DFT-r2SCAN predicts that tetragonal HfZrN2 (P4/mmm, tetragonal) has a bulk resistivity at room temperature of 15 μΩ cm. DFT-PBEsol predicts that TiWCAs (P-6m2) has a bulk resistivity at room temperature of 43 μΩ cm.